Computed values

Calculations on the gas-phase dissociation AlH3(OMe2)⁺ → AlH2(OMe2) + H⁺ with ωB97M-V//ωB97X-D3(BJ) (remark: not checked against measurements) yield a dissociation energy at 0 K of 8.58 eV.